We ran HSE06@PBE on Ba2SeSO6 in Pm, No. 6 and found that its calculated VBM–CBM gap is 5.15 eV.

We ran HSE06@PBE on the (010) surface of PbHfS3 in Pnma (3.8 Å film) and found that its calculated VBM–CBM gap is 3.42 eV.